DFT results

r2SCAN with HSE06 band edges predicts that Ir on Ge's site in diamond-cubic Ge [Fd-3m] (remark: an unsure finite-size correction; this method missed its lab check on levels) has a zero-phonon line (ZPL) for hole capture at q = -1 of 0.44 eV.
HSE06 hybrid DFT gives a Cu dopant on a B site in c-boron nitride (remark: this method missed its lab check on levels) a zero-phonon line (ZPL) for hole capture at q = -2 of 3.74 eV, a relaxation energy for hole capture in charge state -2 of 0.44 eV, an average vibrational quantum for hole capture by a center of charge -2 of 140 meV, a HR factor S, lower limit (h⁺ capture, charge state -2) of 3.2, a classical barrier for nonradiative hole capture in charge state -2 of 6.13 eV and a PL band maximum ħω_max for radiative capture of a VBM hole in charge state -2 of 3.29 eV.
DD-RSH-CAM gives hydrogen substituting for sulfur (HS) in 2H-WS2 (remark: this method missed its lab check on levels) a zero-phonon line (ZPL) for hole capture at q = -1 of 0.98 eV, a relaxation energy for hole capture in charge state -1 of 0.07 eV, a PL band maximum ħω_max for radiative capture of a VBM hole in charge state -1 of 0.91 eV and a luminescence band width at 300 K for capture of a hole by the defect with charge -1 of 0.14 eV.
DD-RSH-CAM predicts that bromine substituting for oxygen (BrO) in HfZrO4 [P-1] (an ordered alloy, on the 2i site with 1 Hf + 2 Zr + 1 O neighbours at a mean 2.20 Å) (remark: a lower state may be missing; this method missed its lab check on levels) has a zero-phonon line (ZPL) for hole capture at q = 0 of 5.61 eV, a relaxation energy for hole capture in charge state 0 of 0.89 eV, an average vibrational quantum for hole capture by a center of charge 0 of 68 meV, a HR factor S, lower limit (h⁺ capture, charge state 0) of 13.2, a classical barrier for nonradiative hole capture in charge state 0 of 6.22 eV and a PL band maximum ħω_max for radiative capture of a VBM hole in charge state 0 of 4.72 eV.
DD-RSH-CAM predicts that Mo on Hf's site in monoclinic HfO2 [P21/c] has a no-phonon line energy for electron trapping by the defect in charge state +1 of 3.75 eV, a dFC (electron capture, initial charge state +1) of 1.17 eV, a ⟨ħω⟩ (e⁻ capture, initial q = +1) of 84 meV, a lower bound on the Huang–Rhys factor S for electron capture in charge state +1 of 13.9, a classical electron capture barrier ΔEb (initial charge +1) of 1.42 eV and a vertical emission energy for radiative electron capture by the +1 state of 2.58 eV.
HSE06 hybrid DFT predicts that interstitial Co in zinc-blende GaP [F-43m] (remark: a lower state may be missing; this method missed its lab check on levels) has a zero-phonon line (ZPL) for hole capture at q = 0 of 1.85 eV, a relaxation energy for hole capture in charge state 0 of 0.54 eV, a PL band maximum ħω_max for radiative capture of a VBM hole in charge state 0 of 1.31 eV and a luminescence band width at 300 K for capture of a hole by the defect with charge 0 of 0.40 eV.
r2SCAN with HSE06 band edges predicts that potassium substituting for zirconium (KZr) in t-ZrO2 has a no-phonon line energy for electron trapping by the defect in charge state -1 of 3.52 eV, a dFC (electron capture, initial charge state -1) of 3.28 eV, a ⟨ħω⟩ (e⁻ capture, initial q = -1) of 65 meV, a lower bound on the Huang–Rhys factor S for electron capture in charge state -1 of 50.3 and a classical electron capture barrier ΔEb (initial charge -1) of 0.00 eV.
DD-RSH-CAM gives cobalt substituting for titanium (CoTi) in tetragonal PbTiO3 [P4mm] (remark: a charge may not be stable; this method missed its lab check on levels) a no-phonon line energy for electron trapping by the defect in charge state -1 of 2.52 eV, a dFC (electron capture, initial charge state -1) of 1.40 eV, a ⟨ħω⟩ (e⁻ capture, initial q = -1) of 75 meV, a lower bound on the Huang–Rhys factor S for electron capture in charge state -1 of 18.5, a classical electron capture barrier ΔEb (initial charge -1) of 0.23 eV and a vertical emission energy for radiative electron capture by the -1 state of 1.13 eV.
r2SCAN with HSE06 band edges predicts that a molybdenum interstitial (Mo_i) in alpha-Ga2O3 (remark: a lower state may be missing; an unsure finite-size correction; the guest may have taken a host atom's site) has a no-phonon line energy for electron trapping by the defect in charge state +5 of 2.72 eV, a dFC (electron capture, initial charge state +5) of 1.02 eV, a ⟨ħω⟩ (e⁻ capture, initial q = +5) of 81 meV, a lower bound on the Huang–Rhys factor S for electron capture in charge state +5 of 12.6, a classical electron capture barrier ΔEb (initial charge +5) of 0.71 eV and an emission FWHM at 300 K for electron capture in charge state +5 of 0.71 eV.
HSE06 hybrid DFT predicts that Sn on Hf's site in 1T-HfS2 [P-3m1] has a zero-phonon line (ZPL) for hole capture at q = -1 of 1.58 eV, a relaxation energy for hole capture in charge state -1 of 0.33 eV, an average vibrational quantum for hole capture by a center of charge -1 of 35 meV, a HR factor S, lower limit (h⁺ capture, charge state -1) of 9.4, a classical barrier for nonradiative hole capture in charge state -1 of 1.18 eV and a PL band maximum ħω_max for radiative capture of a VBM hole in charge state -1 of 1.25 eV.
HSE06 hybrid DFT gives vanadium substituting for cadmium in zinc-blende CdTe (remark: this method missed its lab check on levels) a no-phonon line energy for electron trapping by the defect in charge state +1 of 0.95 eV, a dFC (electron capture, initial charge state +1) of 0.29 eV, a ⟨ħω⟩ (e⁻ capture, initial q = +1) of 15 meV, a lower bound on the Huang–Rhys factor S for electron capture in charge state +1 of 19.0, a classical electron capture barrier ΔEb (initial charge +1) of 0.37 eV and a vertical emission energy for radiative electron capture by the +1 state of 0.66 eV.
DD-RSH-CAM predicts that tungsten substituting for gallium (WGa) in zinc-blende GaSb [F-43m] (remark: an unsure finite-size correction) has a no-phonon line energy for electron trapping by the defect in charge state +1 of 0.65 eV, a dFC (electron capture, initial charge state +1) of 0.14 eV, a ⟨ħω⟩ (e⁻ capture, initial q = +1) of 15 meV, a lower bound on the Huang–Rhys factor S for electron capture in charge state +1 of 9.4, a classical electron capture barrier ΔEb (initial charge +1) of 0.47 eV and a vertical emission energy for radiative electron capture by the +1 state of 0.51 eV.
r2SCAN with HSE06 band edges gives a Ge dopant on a Ce site in cubic cerium(IV) oxide a no-phonon line energy for electron trapping by the defect in charge state +3 of 2.79 eV, a dFC (electron capture, initial charge state +3) of 0.81 eV, a ⟨ħω⟩ (e⁻ capture, initial q = +3) of 68 meV, a lower bound on the Huang–Rhys factor S for electron capture in charge state +3 of 11.9, a classical electron capture barrier ΔEb (initial charge +3) of 1.21 eV and an emission FWHM at 300 K for electron capture in charge state +3 of 0.60 eV.
r2SCAN+rVV10 with HSE06 band edges gives phosphorus substituting for selenium (PSe) in GeAsSe [Pnna] (remark: this method missed its lab check on levels) a no-phonon line energy for electron trapping by the defect in charge state 0 of 1.19 eV, a dFC (electron capture, initial charge state 0) of 0.19 eV, a ⟨ħω⟩ (e⁻ capture, initial q = 0) of 26 meV, a lower bound on the Huang–Rhys factor S for electron capture in charge state 0 of 7.1, a classical electron capture barrier ΔEb (initial charge 0) of 1.37 eV and an emission FWHM at 300 K for electron capture in charge state 0 of 0.24 eV.
r2SCAN with HSE06 band edges gives cerium substituting for lanthanum (CeLa) in hexagonal La2O3 [P-3m1] (remark: not checked against measurements) a zero-phonon line (ZPL) for hole capture at q = 0 of 3.10 eV, a relaxation energy for hole capture in charge state 0 of 0.98 eV, an average vibrational quantum for hole capture by a center of charge 0 of 55 meV, a HR factor S, lower limit (h⁺ capture, charge state 0) of 17.7, a classical barrier for nonradiative hole capture in charge state 0 of 1.15 eV and a luminescence band width at 300 K for capture of a hole by the defect with charge 0 of 0.62 eV.
r2SCAN with HSE06 band edges predicts that tin substituting for aluminum (SnAl) in wurtzite AlN [P6_3mc] (remark: this method missed its lab check on levels) has a zero-phonon line (ZPL) for hole capture at q = -1 of 4.41 eV, a relaxation energy for hole capture in charge state -1 of 1.09 eV, an average vibrational quantum for hole capture by a center of charge -1 of 63 meV, a HR factor S, lower limit (h⁺ capture, charge state -1) of 17.4, a classical barrier for nonradiative hole capture in charge state -1 of 2.54 eV and a luminescence band width at 300 K for capture of a hole by the defect with charge -1 of 0.67 eV.